Simulation summary

| crystal | space group | functional | states at the Fermi level [per eV per atom] |
|---|---|---|---|
| Ti8Nb2Rh | C2/m, No. 12 | DFT (r2SCAN) | 1.01 |
| Pt2Cu5Ga | Pbam | DFT (r2SCAN) | 0.21 |